Simulation summary

compound  symmetry  case  functional  lowest optical phonon at the zone centre (negative if imaginary) [cm⁻¹]
orthorhombic antimony trifluoride  #40  at 1 GPa  HSE06+D3  74.05
cesium sodium iron chloride double perovskite  -  +2.25% shear strain between [001] and [110]  PBEsol  42.25
tetragonal MgMnSn  #129  -  r2SCAN  79.22
antimonselite (antimony selenide)  -  -  LDA  15.37